Computed values

4H-SiC, Ca at the Si position, 4H polytype, charge +1, spin 3/2, on the quasi-cubic site of Si, about Cs symmetry, nucleus: Si with 4 C at 1.83 to 1.89 Å, 3.85 Å from the atom with the most spin, mean of 4 alike; hybrid DFT (HSE06) (remark: a state with opposed spins is lower; the ground state is unsure; the isotropic part lacks core polarization); eigenvalue of A(²⁹Si) closest to zero: 7.24 MHz; ²⁹Si principal hyperfine coupling constant (intermediate in magnitude): 7.68 MHz; ²⁹Si HF tensor principal value Aii (largest in magnitude): 7.98 MHz